Computed values

We ran r²SCAN's bands fitted to HSE06's (without spin-orbit coupling) on cubic KBaSb (F-43m) (temperature: 900, bands: hse06, doping: 19) and found that its signed HSE06 gap of the bands employed (negative when valence and conduction bands overlap) is 1.77 eV.